Calculated properties

PET-OMat-S (machine-learned potential) run on Cd4SSeTe2 (space group Pm) (remark: doubtful: it includes the strain energy of another functional's geometry) finished: formation energy = -0.36 eV atom⁻¹
PBEsol+D3 run on alpha-NaOH (space group Cmcm) finished: formation energy = -1.48 eV atom⁻¹; vs experiment: formation enthalpy = -425.61 kJ/mol (298.15 K)
PBE+U run on Sr2CaMn2O7 (space group Cmcm) finished: formation energy = -2.61 eV atom⁻¹
SevenNet-l3i5 (machine-learned potential) run on Cu3ZnO4 (space group Pm-3m) finished: formation energy = -0.64 eV atom⁻¹
PBEsol run on GdYN2 (space group P4/mmm) finished: formation energy = -1.82 eV atom⁻¹
PBEsol run on Sn5C3 (space group Pmm2) finished: formation energy = 0.78 eV atom⁻¹
PET-MAD-S 1.6 (machine-learned potential) run on ScGa5N6 (space group P3m1) finished: formation energy = -0.85 eV atom⁻¹
r2SCAN run on TiNbMoSi6 (space group P2) finished: formation energy = -0.50 eV atom⁻¹